7 atomic layers of N-terminated rocksalt TaN(111) between CsCl-type RuAl(110) leads, bottom-up layer order, 8:12:8 surface meshes in the common cell, largest strain 3%, in-plane misorientation of close-packed rows 7° between layers 1 and 2 and 7° between layers 2 and 3 by r2SCAN (remark: an idealized interface; a layer is distorted or partly rebuilt) → net Bader charge per area of the lower RuAl 5.1 e/nm², net Bader charge per area of the TaN -10.2 e/nm², net Bader charge per area of the upper RuAl 5.1 e/nm²